First-principles data

compound  symmetry  system  functional  result
Zn4S3Se  P3m1  -  DFT (LDA)  mean electron effective mass 0.15 m_e
PbAl2HfO6  Imm2, No. 44  biaxially strained by -3% in the (010) plane, cell otherwise fixed  DFT-PBE  mean distance to the nearest neighbour 1.947 Å; shortest distance from O to its first shell of neighbours 1.853 Å; longest distance from O to its first shell of neighbours 2.115 Å